freestanding (111)-oriented film of cubic HfO2 (P-43m, 2 cation layers thick), clean surface
functional: r2SCAN+rVV10
remark: not checked against measurements; the film left that phase as it relaxed, and what it became depends on the search
spacing between cation layers 1 and 2 (counted from the surface, mean of both faces): 2.816 Å

wurtzite gallium mononitride (P6_3mc), native N interstitial, charge 0, Cs symmetry, local vibrational mode: the highest of 4, mainly a stretch of N-N
functional: r2SCAN
isotope shift of the harmonic wavenumber (¹⁵N in place of ¹⁴N at the defect's N): -20.2 cm-1
isotope shift of the harmonic wavenumber (¹⁵N in place of ¹⁴N at an N 1.35 Å from the defect's N): -21.6 cm-1

elemental silicon (Fd-3m), Fe_Si at a Lomer edge dislocation, Burgers vector 1/2⟨110⟩, line along ⟨110⟩, glide plane (001), core structure: 5/7 ring, one defect per 15.4 Å of line
functional: HSE06 on r2SCAN geometries
remark: not checked against measurements; the crystal between the cell's cores is strongly sheared
most stable charge state (at the core, Fermi level at mid-gap): -1 e
most stable charge state (in the bulk, Fermi level at mid-gap): -1 e
transition level above the bulk valence band (0/-1, at the core): 0.41 eV
transition level above the bulk valence band (-1/-2, at the core): 0.74 eV
transition level above the bulk valence band (+1/0, in the bulk): 0.11 eV
transition level above the bulk valence band (0/-1, in the bulk): 0.40 eV

bare TiN(100), reaction [C4H9S]* + Ru(tmm)(CO)3 → [C4H9S]Ru(tmm)(CO)2* + CO (Ru(tmm)(CO)3 = tricarbonyl(trimethylenemethane)ruthenium) at a full inhibitor layer of butanethiol (bound by BuSH → C4H9S* + ½ H2; 5.6 per nm²), 1.78 nm² cell, gas at 10 Pa
functional: transition-state theory on optB88-vdW//r2SCAN+rVV10
remark: not checked against measurements; from a constrained structure, not a true saddle; the reference layer relaxed to a lower form; with estimated vibrations
log10 of the reaction probability per collision (250 °C): -51.9

amorphous-phase Ga2O3, H atom (neighbours Ga at 1.61 Å (which has 3 O), Ga at 2.16 Å (3 O); nearest O at 2.60 and 2.69 Å) at an O vacancy holding one H (charge 0; as H on metal; the missing O was bonded to 3 Ga; nearest metals Ga at 1.8 Å, Ga at 1.9 Å, Ga at 2.1 Å, Ga at 3.1 Å and Ga at 3.3 Å)
functional: LAK on r2SCAN geometries
remark: a learned potential made the glass; this form is never the stable one in HSE06
net s spin on the atom (in its PAW sphere): 0.023 electrons

surface-hydroxylated m-ZrO2(-111) (4.5 OH_br/nm²), C atom (in C3H7Cl2Si; bonded to 2 H and 2 C) of reacted Si(nPr)Cl3 (split into C3H7Cl2Si (on O and Zr) and Cl (on Zr)), at a coverage of 0.75/nm²
functional: r2SCAN ΔSCF on r2SCAN+rVV10 geometries
remark: its lab check passed, but had no case like this; other products may be lower
core-level C 1s binding energy (from the vacuum level of the adsorbate-free surface, calibrated to one measured line): 289.14 eV

wurtzite-type AlN with yttrium substituted on 33.3% of the cation sites, (0001) film, +2% biaxial strain, one Al32Y16N48 SQS
functional: r2SCAN+rVV10
remark: this method missed its lab check
optical permittivity perpendicular to c: 5.20
optical permittivity along c: 5.28

amorphous InGaZnO4 (cooled at 3 K/ps), Ga atom (with a share of the trapped electrons; neighbours O at 1.84, 1.93 and 2.00 Å; nearest metal Zn at 2.55 Å; 1.54 Å from the defect) at an O vacancy (charge 0; the missing O was bonded to 2 Ga and 2 Zn; nearest metals Ga at 1.5 Å, Zn at 1.8 Å, Zn at 1.9 Å, Ga at 2.4 Å and Zn at 3.5 Å)
functional: HSE06 on r2SCAN geometries
remark: such values missed their lab check; a learned potential made the glass
quadrupole coupling C_Q of ⁷¹Ga: -19.1 MHz
field-gradient asymmetry η: 0.78

beta-trisilicon tetranitride, interstitial Pt atom, charge +1, spin 1/2, about Ci symmetry, nucleus: Si with 4 N at 1.71 to 1.77 Å, 2.82 Å from the atom with the most spin, mean of 2 alike
functional: PBEsol on HSE06 geometries
net spin on the atom (in its Voronoi cell): -0.001 electrons

3C-SiC (F-43m) with Ga on 3.12% of the C sites (1.5×10²¹ cm⁻³), periodic array of neutral dopants, at the undoped r2SCAN lattice, no spin-orbit coupling
functional: HSE06 on r2SCAN geometries
remark: not checked against measurements; the valence band edge is ill-defined
calculated mean energy of the second-lowest majority-spin Ga p level in the gap (above the valence band edge): 0.950 eV
calculated bottom of the second-lowest majority-spin Ga p level in the gap (above the valence band edge): 0.950 eV
calculated top of the second-lowest majority-spin Ga p level in the gap (above the valence band edge): 0.950 eV
filling of the second-lowest majority-spin Ga p level in the gap: 100 %
share on Ga of the second-lowest majority-spin Ga p level in the gap: 28 %

oxidative addition reaction [Rh(acac)] + H2O → [RhH(acac)(OH)] in the gas phase, acac: acetylacetonate
functional: transition-state theory with Eckart tunneling on CCSD(T)//ωB97X-D3(BJ)
remark: the same calculation in ωB97M-V missed its lab check on rates; a ground state's spin is unsure; needs a change of spin, so may be far slower; may be far slower at low pressure; its basis overbinds saddles with such heavy atoms, so the barrier is probably too low
log10 of the rate constant in cm³ molecule⁻¹ s⁻¹ (100 °C, singlet path, high-pressure limit): -11.2
log10 of the rate constant in cm³ molecule⁻¹ s⁻¹ (200 °C, singlet path, high-pressure limit): -11.8
log10 of the rate constant in cm³ molecule⁻¹ s⁻¹ (300 °C, singlet path, high-pressure limit): -12.2
log10 of the rate constant in cm³ molecule⁻¹ s⁻¹ (400 °C, singlet path, high-pressure limit): -12.4

wurtzite ZnO with Mg on 66.7% of the cation sites, (0001) film at +1% biaxial strain, one quasi-random Mg32Zn16O48 cell, single domain
functional: r2SCAN
remark: the same calculation in r2SCAN+rVV10 missed its lab check
piezoelectric constant d33,f of a clamped film (along its normal): 13.23 pm/V

amorphous oxide of Ga and Zn in the atomic ratio 1:1, Zn atom (with a share of the trapped electrons; neighbours O at 2.01, 2.20 and 2.27 Å; nearest metal Zn at 2.49 Å; 2.59 Å from the defect) at interstitial H (charge -1; as a hydroxyl; nearest metals Zn at 2.5 Å, Ga at 2.6 Å, Zn at 2.6 Å, Zn at 2.6 Å and Zn at 2.6 Å)
functional: r2SCAN
remark: such values missed their lab check; a learned potential made the glass; it may ionize in a larger cell; metals trap two of the electrons, and in HSE06 such forms are almost never as stable as charge +1; includes a lasting rearrangement of the glass; the sign means little, as η is near 1
quadrupole coupling C_Q of ⁶⁷Zn: 20.4 MHz
field-gradient asymmetry η: 0.92

w-Al0.67Sc0.33N with 6.25% O on the anion sublattice and 2.08% compensating vacancies on the cation sublattice, no applied stress, one SQS realization with cell contents Al31Sc16N45O3, uniformly poled (one domain)
functional: r2SCAN
remark: not checked against measurements
elastic constant C11: 297 GPa
elastic constant C12: 143 GPa
elastic constant C13: 122 GPa
elastic constant C33: 208 GPa
elastic constant C44: 98 GPa

non-crystalline In–Ga–Zn oxide with [In]:[Ga]:[Zn] = 2:2:1, O atom (neighbours Ga at 1.86 Å (which has 4 O), Ga at 1.87 Å (4 O), In at 2.17 Å (6 O)), no defects, quench #8
functional: r2SCAN ΔSCF
remark: not checked against measurements; a learned potential made the glass
core-level O 1s binding-energy shift (relative to its element's mean in the defect-free film): 0.69 eV

InGaZnO4 (space group R3m) with 6.25% Y substitution on the Ga sublattice (7.7×10²⁰ cm⁻³), host crystal with unmixed Ga and Zn layers at its undoped r2SCAN lattice constants, regularly spaced neutral dopants, without spin-orbit effects
functional: r2SCAN
remark: not checked against measurements
dopant scattering potential for electrons (rms matrix element times cell volume, between states 0.60 Å⁻¹ apart and 1.09 eV from the band edge): 47 eV Å³

dinickel silicide(101) surface (Pnma), outer planes as cut: Ni/Si/Ni/Ni at depths of 0.0/0.3/0.5/0.6 Å, axes: 5.0 × 3.7 × 7.0 Å
functional: optB88-vdW//rev-vdW-DF2
remark: not checked against measurements
work function: 5.1 eV
observed: Ni2Si (Pnma): work function = 4.9 eV

rock-salt magnesium monoxide, interstitial Ge atom, in the most stable geometry along its diffusion pathway
functional: PBEsol
remark: not checked against measurements
relaxation volume (charge +2, Fermi level at the valence band top): 31.1 Å³
relaxation volume (charge +2, Fermi level at the conduction band bottom): 50.6 Å³

C40 NbSi2 (P6222)
functional: r2SCAN
remark: not checked against measurements
Fermi surface area summed over both spins: 15.1 Å⁻²
mean Fermi velocity: 4.92 ×10⁵ m/s
density of states at the Fermi level: 0.331 states/(eV atom)

outward diffusion of N at the Al-terminated θ-CuAl2(001) surface, the most weakly bound atom of an adsorbed layer of 9.6 N atoms/nm² (7 per cell), with the others left on the surface, from its most stable site 2.15 to 4.3 Å deep to that up to 2.15 Å deep
functional: rev-vdW-DF2 + harmonic transition-state theory
remark: not checked against measurements; the layer reconstructs the surface, and other reconstructions may be lower; a whole plane shifted sideways, so it may depend on the slab's size; metastable, as a structure with another adatom moved lies lower; a lower minimum on the inner side makes the barrier from there higher; the saddle leads to a state with another adatom moved
log10 of the rate constant in s⁻¹ (200 °C): 0.6
log10 of the rate constant in s⁻¹ (300 °C): 2.8
log10 of the rate constant in s⁻¹ (400 °C): 4.3

Al on Hf's site in a stack of amorphous HfO2 and amorphous SiO2 between TiN(001) electrodes with 1.7 more O per nm², 2.4 Å from the electrode's outer plane at interface 1 (with the amorphous HfO2), at a site bonded to 1 N + 6 O, 8.6×10¹³ per cm²
functional: LAK
remark: one site in one model
number of Bader electrons that the electrode gains from the defect: -0.39
Bader charge of the Al atom: 2.59 e

Pb:Hf0.5Zr0.5O2 in the antipolar Pbca phase, 3.12 cation% Pb, with compensating V_O on 1.56% of O sites, 0 GPa, Zr16Hf15PbO63 quasirandom supercell, single configuration
functional: r2SCAN
remark: not checked against measurements
energy relative to the polar Pca21 phase: -9.1 meV per formula unit

isolated neutral Sc–Te atom pair, spin-polarized (unrestricted), lowest state found
functional: scalar-relativistic CCSD(T)
remark: unlike r2SCAN's
net number of unpaired spins (1.5 Å apart): 1

gas-phase dissociation ZnCl2(OMe2) → ZnCl(OMe2) + Cl
functional: ωB97M-V//ωB97X-D3(BJ)
remark: not checked against measurements
bond dissociation energy at 0 K: 4.67 eV